Calculated properties

At the HSE06 on r2SCAN geometries level, an O atom (bonded to 3 In and 1 Ga; 3.89 Å from the defect) at interstitial H (charge +1; as a hydroxyl; nearest metals Zn at 2.3 Å, Ga at 2.4 Å, Zn at 2.4 Å, In at 2.6 Å and Zn at 2.7 Å) in amorphous InGaZnO4 (cooled at 3 K/ps) (remark: such values missed their lab check; a learned potential made the glass) shows a quadrupole coupling C_Q of ¹⁷O of -3.18 MHz.